First-principles data

Formula  Symmetry  Functional  Remark  Result
ScInZn2Rh2O8  C2/m  HSE06  -  formation energy from the elements -1.74 eV/atom
Ta3Pt2  Fmmm  HSE06  -  near-Fermi-level density of states (DOS, window half-width ≈ 0.4 eV) 0.589 states/eV per atom
In$_{2}$Ga$_{3}$PAs$_{4}$  R3m  r²SCAN  -  harmonic mean of the directional hole effective masses 0.108 m_0
Fe$_{3}$CoMn$_{2}$  P4/mmm  GGA-PBEsol  doubtful  electron spin polarization in an energy window around E$_{F}$ -14.96 %; maximum site-projected spin moment 1.604 Bohr magnetons